Calculated properties

* TlICl (space group P4/nmm, no. 129): r2SCAN+rVV10 volume per atom 34 Å3/atom
* kesterite Ag2ZnGeSe4: r2SCAN+rVV10 formation energy -0.4 eV/atom
* K2ThI6 (space group P-31m, no. 162): r2SCAN+rVV10 highest Γ-point phonon frequency without LO–TO splitting 144 cm⁻¹, Raman shift of the strongest line from 120 to 400 cm⁻¹ 127 cm⁻¹, Raman efficiency of the most intense line between 120 and 400 cm⁻¹ 217.8 10⁻⁹ per cm and steradian, total Raman scattering efficiency in the 120–400 cm⁻¹ range (excluding LO modes) 231.4 10⁻⁹ per cm and steradian, fraction of the full spectrum's integrated Raman intensity due to the strongest line from 120 to 400 cm⁻¹ 29 %
* Nb2VRu (space group P4/mmm, no. 123): DFT (PBE) formation energy -0.2 eV/atom